Simulation summary

Crystal, System, Functional, Hirshfeld atomic charge of Mg [e], Hirshfeld atomic charge of the terminal H on the Mg centre [e], net Hirshfeld charge on the diisopropylamido (NiPr₂) ligand [e], Hirshfeld spin on Mg, net Hirshfeld spin population at the lone H ligand of the central Mg, Hirshfeld spin population of the diisopropylamide ligand
gaseous MgH(NiPr2)⁺, "doublet, cation of: (diisopropylamido)hydridomagnesium", ωB97X-D3(BJ), 0.66, -0.20, 0.54, 0.03, 0.00, 0.96